Simulation summary

When orthorhombic ordered Cs0.75K0.25F (Cmmm) is calculated with r2SCAN+SOC, the SO split-off energy is 0.21 eV, the spin-splitting energy ΔE (VB) is 0.00 meV, the valence-band spin-splitting strength αv is 0.00 eV Å, the conduction-band spin splitting Δc is 0.00 meV and the spin-splitting coefficient α for conduction electrons is 0.00 eV Å.
We ran r2SCAN meta-GGA on trigonal GaCu3BaS4 (P3221) and found that its average QTAIM charge of Ba is 1.48 e, its average QTAIM charge of Cu is 0.46 e, its average QTAIM charge of Ga is 1.29 e and its average QTAIM charge of S is -1.04 e.
We ran r2SCAN shifted to the HSE06 gap on CsIOF4 (Pnma) and found that its long-wavelength refractive index is 1.58, its high-frequency dielectric constant is 2.50, its refractive index n (λ = 589 nm) is 1.60, its long-wavelength refractive-index anisotropy is 0.031, its birefringence at 589 nm is 0.033 and its Abbe number is 45.
When orthorhombic Mo2BiF11 (Ibam) is calculated with r2SCAN+U, the electron mass parallel to the b-axis is 2.4 m0, the a-axis electron effective mass is 3.7 m0 and the electron mass parallel to the c-axis is 31 m0.